First-principles data

DFT (LDA) gives nevskite (BiSe) (space group P-3m1) (+4.5% shear, axes [11-20] and [0001]) an energy difference ΔE with respect to the unstrained lattice of 6.157 meV per atom and a shear stress σ<sub>s</sub> of 1.532 GPa. DFT-PBEsol gives Au2 Ge1 O4 Sr1 (space group I222) (-3% axial strain in the [010] direction) an energy difference ΔE with respect to the unstrained lattice of 4.936 meV per atom and an applied uniaxial stress (σ > 0 for tension) of -3.191 GPa. Stillinger-Weber (force field) gives Hg3Zn3Se4Te2 (space group P3m1) (+1% biaxial strain in the (0001) plane) an energy difference ΔE with respect to the unstrained lattice of 1.557 meV per atom and a ⟨σ<sub>∥</sub>⟩ (tension positive) of 0.914 GPa. rVV10 predicts that C<sub>4</sub>H<sub>4</sub>O<sub>2</sub> (space group P2<sub>1</sub>) (under biaxial strain of +3% in the (001) plane) has an energy difference ΔE with respect to the unstrained lattice of 0.753 meV per atom and a ⟨σ<sub>∥</sub>⟩ (tension positive) of 0.409 GPa.